Relaxed structures from a DFT study of Si on Hf's site next to Y on Hf's site in HfSiO4 (I41/amd)

They can include metastable forms, forms that only their symmetry keeps from distorting, and reference structures, such as a clean host or a free molecule. Many lattices were held, and may come from another functional. Learned potentials proposed many of the starting structures, and made any amorphous part.

A supercell with the defect (28 Hf, 120 O, 31 Si and 1 Y atoms, net moment 1 μB), relaxed in HSE06:
180
Lattice="9.8718 3.2906 8.9562 3.2906 -9.8718 -8.9562 -3.2906 9.8718 -8.9562" pbc="T T T"
O -0.007 0.441 -16.743
Si -0.019 1.656 -15.669
O 1.255 -1.634 -15.271
O 1.192 1.655 -14.584
Hf 3.273 1.648 -14.185
O 3.339 -0.427 -13.794
O -0.108 3.706 -13.099
Si 3.329 -1.632 -12.706
Hf 0.001 1.643 -12.676
O 2.094 -4.902 -12.287
O 2.076 1.643 -12.273
O 4.505 1.653 -12.285
O 2.103 -1.637 -11.643
O 4.538 -1.621 -11.625
Si 3.313 -4.921 -11.217
Si 3.299 1.651 -11.197
Hf 0.012 4.937 -11.181
O 0.004 0.428 -10.779
O 6.548 0.444 -10.772
O -0.004 2.856 -10.787
O 6.564 2.9 -10.758
O 3.356 -6.146 -10.15
O 3.361 -3.697 -10.157
O 3.302 0.437 -10.118
O 3.303 2.864 -10.114
Hf 3.279 -8.213 -9.695
Hf 3.31 -1.641 -9.721
Si -0.006 1.647 -9.698
Si 6.579 1.671 -9.703
Hf 3.3 4.937 -9.695
O 1.229 -1.625 -9.339
O 5.372 -1.645 -9.289
O -1.197 4.938 -9.263
O 1.231 4.923 -9.285
O 5.372 5.06 -9.247
O 5.35 -4.929 -8.604
O 1.215 1.663 -8.628
O 5.375 1.671 -8.604
O 7.791 1.666 -8.614
O -1.185 8.222 -8.616
Hf 3.227 -4.939 -8.285
Si 6.579 -1.646 -8.202
Hf 3.285 1.645 -8.209
Si 0.025 4.938 -8.199
Si 6.579 5.103 -8.156
O 3.265 -7.006 -7.8
O 3.257 -2.865 -7.83
O 3.315 -0.436 -7.813
O 3.313 3.723 -7.798
O 3.321 6.147 -7.801
O 6.571 -2.864 -7.128
O 6.591 -0.423 -7.135
O 0.016 3.729 -7.115
O 6.581 3.845 -7.111
O 0.04 6.16 -7.128
O 6.58 6.333 -7.013
Hf 6.513 -4.939 -6.714
Si 3.328 -1.66 -6.738
Hf 6.586 1.642 -6.747
Hf -0.013 1.656 -6.701
Si 3.315 4.936 -6.717
Hf 0.073 8.235 -6.723
O 4.282 -4.93 -6.333
O 2.081 1.65 -6.316
O 4.512 1.645 -6.303
O 8.674 1.663 -6.319
O 2.305 8.231 -6.332
O 1.742 -5.07 -6.239
O 4.843 8.095 -6.236
O 4.546 -1.665 -5.669
O 2.145 -1.682 -5.648
O 8.661 -1.659 -5.63
O 2.105 4.942 -5.637
O 4.53 4.928 -5.629
O 8.637 4.936 -5.626
Si 3.084 -4.964 -5.236
Hf 6.584 -1.661 -5.226
Si 3.289 1.637 -5.228
Si 9.9 1.653 -5.25
Hf 6.583 4.802 -5.162
Hf 0.017 4.953 -5.229
Si 3.501 8.201 -5.232
O 6.531 -6.15 -4.826
O 6.538 -3.743 -4.826
O 6.582 0.405 -4.828
O -0.026 0.526 -4.835
O 6.584 2.801 -4.83
O -0.009 2.918 -4.79
O 0.071 7.036 -4.839
O 6.584 6.881 -4.636
O 3.167 -3.749 -4.154
O 9.859 -3.73 -4.153
O 3.281 0.421 -4.15
O 9.884 0.437 -4.177
O 9.882 2.861 -4.158
O 3.414 9.418 -4.15
O 3.29 2.85 -4.144
O 3.408 7 -4.138
Si 6.561 -4.946 -3.734
Hf 3.274 -1.662 -3.748
Hf 9.876 -1.646 -3.729
Si 6.574 1.594 -3.731
Si -0.016 1.691 -3.725
Hf 3.294 4.926 -3.726
Si 6.587 8.183 -3.6
O 5.351 -1.668 -3.356
O 7.78 -1.661 -3.33
O 5.37 4.86 -3.295
O 7.793 4.861 -3.29
O 1.232 4.957 -3.346
O 1.247 -1.677 -3.218
O 5.346 -4.959 -2.662
O 7.779 -4.939 -2.652
O 5.357 1.641 -2.661
O 7.792 1.632 -2.667
O 1.204 1.648 -2.65
O 5.372 8.236 -2.573
O 7.802 8.226 -2.57
Si 6.555 -1.66 -2.265
Hf 9.88 1.636 -2.297
Hf 9.866 -4.898 -2.231
Hf 3.272 1.635 -2.242
Si 6.579 4.904 -2.208
Hf 3.295 8.233 -2.225
O 9.876 -2.832 -1.883
O 9.87 -0.406 -1.884
O 3.337 -2.871 -1.818
O 3.315 -0.434 -1.824
O 3.268 3.72 -1.82
O 3.287 6.149 -1.821
O 6.511 -2.879 -1.192
O 6.514 -0.431 -1.206
O 6.57 6.14 -1.154
O 6.571 3.702 -1.126
O 6.585 10.302 -1.101
Si 9.873 -1.615 -0.77
Hf 6.557 1.627 -0.752
Si 3.318 -1.648 -0.745
Si 3.271 4.935 -0.737
Hf 6.589 8.227 -0.674
O 8.64 1.658 -0.372
O 11.078 -4.813 -0.284
O 2.062 1.639 -0.338
O 4.488 1.652 -0.335
O 4.505 8.227 -0.315
O 8.563 -1.637 0.136
O 11.182 -1.629 0.136
O 4.481 4.932 0.349
O 8.646 4.95 0.333
O 4.525 -1.641 0.354
Hf 6.646 -1.661 0.672
Si 3.272 1.648 0.742
Si 9.873 1.737 0.651
Hf 6.56 4.917 0.762
Hf 6.606 11.528 0.754
O 6.603 0.415 1.132
O 6.544 2.841 1.157
O 6.579 7.01 1.17
O 6.588 9.439 1.186
O 9.873 0.347 1.625
O 9.873 2.897 1.745
O 3.287 0.432 1.82
O 3.244 2.862 1.824
Si 6.528 1.619 2.228
Si 6.589 8.22 2.259
O 7.759 4.935 2.639
O 5.322 4.921 2.655
Si 9.873 -2.065 2.877
O 5.309 1.626 3.298
O 7.711 1.603 3.318
O 7.809 8.228 3.324
Si 6.549 4.923 3.728
Y 9.865 1.635 3.765
O 9.876 -0.686 4.079
O 6.568 3.715 4.814
Hf 6.589 1.641 5.218
O 8.616 1.622 5.744
O 8.648 4.955 6.329
Si 9.87 1.642 6.764
O 9.869 2.868 7.833
